Q: What does HSE06 on r²SCAN geometries give for an O atom (bonded to 1 In, 1 Ga and 1 Zn; to 2 In, 1 Ga and 1 Zn without the defect; 2.95 Å from the defect) at an O vacancy (charge 0; the missing O was bonded to 1 In and 2 Ga; nearest metals Ga at 1.6 Å, In at 1.7 Å, Ga at 2.5 Å, Zn at 3.0 Å and Ga at 3.5 Å) in a-InGaZnO₄ at a low density of 5.53 g/cm³ (remark: such values missed their lab check; a learned potential made the glass)?
A: The quadrupole coupling C_Q of ¹⁷O is 3.88 MHz.